r2SCAN predicts that ordered Hf₀.₃₇₅Zr₀.₆₂₅N in P6̄m2, no. 187 (P6̄m2 ordering, 12% unlike pairs) has a D(E) averaged from about 0.4 eV below to about 0.4 eV above EF of 0.247 states/eV per atom and an energy measured from that of the P6̄m2 ordering with an unlike-pair fraction of 38% of 1.674 meV/atom.

PET-MAD-S 1.6 (machine-learned potential) predicts that ordered In₀.₅Al₀.₅P₀.₅Sb₀.₃₇₅As₀.₁₂₅ in R3m, no. 160 ((0001) in-plane biaxial strain of +0.5%) has an elastic strain energy of 0.484 meV/atom and an average of the two in-plane principal stresses (tension taken as positive) of 0.599 GPa.